Calculated properties

Q: What does GGA-PBE give for Lu2Cs3Cl9 [No. 164]?
A: The formation energy is -2.23 eV per atom.

Task: estimate the r²SCAN result for V2NaH6 [No. 123].
Answer: magnetization M 0.00 Bohr magnetons per atom

Task: estimate the r2SCAN, from the elastic constants result for YPdPb [P-62m].
Answer: compressional wave speed in the polycrystal 3.67 km s⁻¹, vt (polycrystal) 1.77 km s⁻¹ and elastic Debye temperature 212 K

Q: What does r²SCAN give for ScPdIn2 [Cmcm]?
A: The shear elastic modulus is 36 GPa and the elastic modulus is 97 GPa.

Task: estimate the r²SCAN result for potassium hexafluorophosphate [No. 71].
Answer: calculated minimum direct energy gap 8.62 eV

Task: estimate the r²SCAN result for Na5(BF4)2F3 [P3].
Answer: ρ_calc 2.37 g/cm^3 and E_coh per atom 4.52 eV per atom

Measurements on CuAlSe2 (I-42d) find a density of 4.7 g/cm³ (chalcopyrite).
Task: estimate the r²SCAN result for chalcopyrite CuAlSe2 [I-42d].
Answer: ρ_calc 4.77 g/cm^3 and E_coh per atom 3.89 eV per atom

Q: What does r2SCAN+rVV10 give for CdPoO3 [Cc]?
A: The V/N is 14.8 Å3/atom.